First-principles data

Ga0.5625Al0.4375N/Ga0.375Al0.625N heterojunction, pseudomorphic on AlN(0001) / HSE06 with spin–orbit coupling / electron barrier from the first layer into the second layer: 0.274 eV / calculated bandgap of the first layer: 4.26 eV / calculated bandgap of the second layer: 4.69 eV
GaAs0.0625P0.3125Sb0.625/AlP heterojunction, pseudomorphic on Al0.55Ga0.45As(110) / HSE06 with spin–orbit coupling / electron barrier from the first layer into the second layer: -0.158 eV / hole barrier from the first layer into the second layer: 1.57 eV / calculated bandgap of the first layer: 0.625 eV / calculated bandgap of the second layer: 2.04 eV
Ga0.8125In0.1875Sb/In0.0625Al0.5Ga0.4375Sb heterojunction, pseudomorphic on GaSb(001) / HSE06 with spin–orbit coupling / electron barrier from the first layer into the second layer: 0.478 eV / hole barrier from the first layer into the second layer: 0.256 eV / calculated bandgap of the first layer: 0.425 eV / calculated bandgap of the second layer: 1.16 eV